- cubic Laves phase SrPd$_2$: r2SCAN+rVV10 density of states within about 0.2 eV of the Fermi energy 0.381 states/eV per atom
- Th-Bi compound ThBi$_2$ (space group P4/nmm): DFT (LDA) (remark: doubtful) density of states within about 0.2 eV of the Fermi energy 0.442 states/eV per atom
- Sr₂HfRuO₆ (space group P4/mmm): DFT-r2SCAN density of states within about 0.2 eV of the Fermi energy 0.454 states/eV per atom
- tantalum vanadium selenide (TaVSe$_5$) (space group I4mm), at 2 GPa: DFT-PBE density of states within about 0.2 eV of the Fermi energy 0.642 states/eV per atom, spin polarization P close to the Fermi level 8.50 %
- NbMoCSi (space group R3m): DFT (LDA) density of states within about 0.2 eV of the Fermi energy 0.863 states/eV per atom, mean carrier speed at the Fermi energy 3.481 10⁵ m/s
- Ge2Au2Te5 (space group P-3m1), -2.4% uniaxial strain along [1-100]: DFT (LDA) (remark: doubtful) density of states within about 0.2 eV of the Fermi energy 0.390 states/eV per atom
- L12 MnZn$_3$ (space group Pm$\bar{3}$m): PBE+SOC (remark: not the ground state) density of states within about 0.2 eV of the Fermi energy 0.541 states/eV per atom, mean carrier speed at the Fermi energy 4.391 10⁵ m/s, largest local magnetic moment (spin contribution) 2.879 μB; vs lab value: MnZn3 (α): ordered moment = 2.5 μB (for Mn, neutron diffraction)
- Li2ZrMoO4 (space group P-6m2), -3% biaxial strain in the (0001) plane: rVV10 density of states within about 0.2 eV of the Fermi energy 0.575 states/eV per atom